We ran HSE on TlCaI3 (Cmcm) and found that its calculated direct gap E_g^dir is 4.23 eV.
When SrCaBe4As4 (P-3m1) is calculated with HSE, the calculated direct gap E_g^dir is 1.82 eV.